Computed values

formula  space group  case  method  remark  result
InAl₇N₈  Cm, no. 8  In-site Sn (Sn_In), ordered phase of the alloy  DFT-r2SCAN  -  distance between Sn and its nearest neighbor N in the +1 charge state 2.03 Å; distance of the Sn atom from the lattice site, charge +1 0.02 Å
YAl₃N₄  Cm, no. 8  Y-site Sn (Sn_Y), ordered phase of the alloy  DFT-r2SCAN  -  distance between Sn and its nearest neighbor N in the +1 charge state 2.01 Å; distance of the Sn atom from the lattice site, charge +1 0.04 Å
ScAl₇N₈  Cm, no. 8  Sc-site Sn (Sn_Sc), ordered phase of the alloy  DFT-r2SCAN  this charge state isn't settled  distance between Sn and its nearest neighbor N in the +1 charge state 2.01 Å; distance of the Sn atom from the lattice site, charge +1 0.03 Å; distance between Sn and its nearest neighbor N in the 0 charge state 2.09 Å; distance of the Sn atom from the lattice site, charge 0 0.15 Å; distance between Sn and its nearest neighbor N in the -1 charge state 2.11 Å; distance of the Sn atom from the lattice site, charge -1 0.13 Å
wurtzite AlN  P63mc  Sn on Al's site  DD-RSH-CAM  -  distance between Sn and its nearest neighbor N in the +1 charge state 2.01 Å; distance of the Sn atom from the lattice site, charge +1 0.01 Å; distance between Sn and its nearest neighbor N in the -1 charge state 2.13 Å; distance of the Sn atom from the lattice site, charge -1 0.07 Å